compound; space group; theory; ⟨q_Bader⟩(Mg) [e]; ⟨q_Bader⟩(Ni) [e]; ⟨q_Bader⟩(O) [e]
Mg3Ni5O8; R-3m; r2SCAN+U; 1.75; 1.28; -1.46